DFT results

In4GeS3 [I4/mmm], (100) surface, 11.2 Å film
functional: BEEF-vdW
remark: doubtful: it includes the strain energy of another functional's geometry
γ_surf: 0.27 J/m2